- Ca8Bi5As (calcium bismuth arsenide) (I-4): r2SCAN+rVV10 D(E_F) 0.62 per eV per atom
- Ca4Pd3Zn (I4/mcm): r²SCAN D(E_F) 0.43 per eV per atom